First-principles data

compound & space group & system & theory & remark & energy relative to the Cmcm structure [meV/atom] \\
\hline
AgCl & F-43m, No. 216 & - & r²SCAN & - & 21.35 \\
NaV2O5 & Pmmn, No. 59 & Pmmn before relaxation & PBE+U & doubtful: it includes the strain energy of another functional's geometry & -16.71 \\
YSi & Fm-3m, No. 225 & - & LDA (VWN) & doubtful: it includes the strain energy of another functional's geometry & 425.9 \\
InI & Fm-3m, No. 225 & - & GGA-PBEsol & - & 45.37 \\
GeS & P6_3/mmc, No. 194 & - & revPBE & doubtful: it includes the strain energy of another functional's geometry & 76.95 \\
cubic CaTiO3 & Pm-3m & started as Cmmm & TPSS & doubtful: it includes the strain energy of another functional's geometry & 51.52 \\
NaCl-type TlI & - & - & DFT-LDA & doubtful: it includes the strain energy of another functional's geometry & 15.65 \\
cubic SrZrO3 & - & - & GGA-PBEsol & - & 44.33 \\
SrRuO3 & I4/mcm, No. 140 & - & SevenNet-0 (machine-learned potential) & - & -28.60 \\
zincblende SnTe & - & - & rev-vdW-DF2 & - & 309.0 \\
CaSi & Fm-3m, No. 225 & - & TPSS & doubtful: it includes the strain energy of another functional's geometry & 729.5 \\
scheelite-type BaWO4 & I41/a & - & GGA-PBEsol & - & -59.17 \\
NaCuO2 & P4/mmm & - & TPSS & doubtful: it includes the strain energy of another functional's geometry & 234.7 \\
α-NaOH & Cmcm, No. 63 & P21/m symmetry prior to optimization & SevenNet-l3i5+D3(BJ) (machine-learned potential) & - & 0.00 \\
galena (PbS) & - & - & GGA-PBEsol & doubtful: it includes the strain energy of another functional's geometry & -33.61 \\
cubic SrHfO3 & Pm-3m & - & r²SCAN & doubtful: it includes the strain energy of another functional's geometry & 25.50 \\
ZrSi2 & Fm-3m, No. 225 & - & r2SCAN+rVV10 & doubtful: it includes the strain energy of another functional's geometry & 930.3 \\
Si-II & - & - & LDA (VWN) & doubtful: it includes the strain energy of another functional's geometry & 110.6 \\